| formula | space group | case | functional | remark | result |
|---|---|---|---|---|---|
| a-SiO2 slab with 4.1 surface OH per nm² | - | HfI4 adsorbed on a full inhibitor layer of butylphosphonic acid (bound by BuPO3H2 + OH* → PC4H10O3* + H2O; 3.4 per nm²), less one molecule per cell,, A = 1.45 nm², P = 10 Pa | transition-state theory on HSE06-D3(BJ)//r²SCAN+rVV10 | not checked against measurements; one patch of a glass that a learned potential made; the slab has a lower form; with estimated vibrations | log10 of the equilibrium site occupancy (fraction of sites) by the intact molecule at 250 °C, neglecting reactions 0.0 |
| amorphous mixed oxide of indium, gallium and zinc in the atomic proportions 5:1:6 | - | In atom (bonded to 7 O; 3.95 Å from the defect) at an O vacancy holding one H (charge -1; as H on metal; the missing O was bonded to 3 In; nearest metals In at 1.9 Å, In at 2.2 Å, In at 2.4 Å, In at 2.5 Å and Ga at 3.6 Å) | LAK on r²SCAN geometries | such values missed their lab check, which had only other elements; a learned potential made the glass; it may ionize in a larger cell; metals trap two of the electrons, and in HSE06 such forms are almost never as stable as charge +1; includes a lasting rearrangement of the glass | indium-115 quadrupolar coupling C_Q -172 MHz |
| monoclinic ZrO2 | P21/c | interstitial H next to interstitial O, charge 0, spin 1/2, about C1 symmetry, nucleus: Zr with 8 O at 2.10 to 2.40 Å, 2.21 Å from the atom with the most spin | r²SCAN on HSE06 geometries | this charge is never the stable one; the isotropic part is numerically unsure by about 3 MHz; the isotropic part lacks core polarization; in a test radical the isotropic part was over 25% off the all-electron value | ⁹¹Zr isotropic hyperfine coupling constant 8.22 MHz |
| gaseous WOCl4(PMe3) | - | name: tetrachlorooxo(trimethylphosphine)tungsten | binary-encounter-Bethe (BEB) theory on Hartree-Fock orbitals with an ωB97M-V threshold | not checked against measurements; Hartree-Fock's electronic state may differ from DFT's | electron-impact TICS at 70 eV 28.3 Å²; electron-impact TICS at 100 eV 27.6 Å²; electron-impact TICS at 200 eV 21.8 Å²; electron-impact TICS at 500 eV 12.8 Å²; electron-impact TICS at 1000 eV 7.73 Å² |
| (CH3)3CN_ads on molybdenum (111) | - | - | r²SCAN+rVV10//rev-vdW-DF2 | the same calculation in rev-vdW-DF2 missed its lab check | E_form (ref. CH4(g), NH3(g), H2(g)) 1.61 eV |
| Pca2₁ Hf0.5Zr0.5O2 with 6.25% La on cation sites, compensated by vacancies on 1.56% of O sites | - | (111)-oriented film at +2% epitaxial strain, biaxial, one Hf15Zr15La2O63 special quasirandom structure, uniform switching through the t-phase | DFT (PBEsol) | the same calculation in r2SCAN+rVV10 missed its lab check; the tetragonal structure is distorted; real films switch at far lower fields | Ec,int from the path's maximum slope, forward direction 17.1 MV/cm; intrinsic switching field from the maximum slope of the energy path, backward 5.4 MV/cm |
| monoclinic hafnium oxide | #14 | H–Mg complex (H_{i}–Mg_{Hf}), charge 0, spin 1/2, about C1 symmetry, nucleus: Mg with 6 O at 2.04 to 2.31 Å and 1 H at 2.09 Å, part of the defect, 2.56 Å from the atom with the most spin | PBEsol on HSE06 geometries | this charge is never the stable one; the isotropic part lacks core polarization | ²⁵Mg Fermi contact term a_iso 1.21 MHz; magnesium-25 anisotropic HFCC b defined by A∥ = a_iso + 2b -0.19 MHz |
| F-covered amorphous Al2O3 (7.2 F atoms/nm²) | - | reaction AlH* + F* + H2(g) → AlH2* + HF(g) at a top Al atom (originally bonded to 2 O and 2 F), 1.11 nm² supercell | r²SCAN+rVV10 | not checked against measurements; a state may be metastable; one patch of a glass that a learned potential made; the surface is metastable, as it has a lower form | reaction energy of the ligand uptake step 2.22 eV |